Computed values

r²SCAN+U run on SrLaFeO4 in I4mm, no. 107 finished: cell volume per atom = 14 A^3/atom
r2SCAN run on Mg4ZrN4 in P-1, no. 2 finished: cell volume per atom = 13 A^3/atom